## Li₂Mn(SO₄)₂·2H₂O (P2₁/c)
HSE06 hybrid DFT results
maximum absolute local magnetic moment on Mn (atomic-sphere integration): 4.29 Bohr magnetons

## Ac₂ZnRhO₆ (P2₁/c)
HSE06 hybrid DFT results
maximum absolute local magnetic moment on Rh (atomic-sphere integration): 0.58 Bohr magnetons